CuAl$_{7}$ intermetallic (P$\bar{1}$) | HISS | electronic density of states near the Fermi level (within about 0.2 eV): 0.325 states/eV per atom
Nb$_{3}$Co intermetallic (Pm$\bar{3}$n), using the Nb$_{3}$Rh cell parameters | PBEsol | electronic density of states near the Fermi level (within about 0.2 eV): 0.910 states/eV per atom | maximum local spin moment: 0.000 μ_B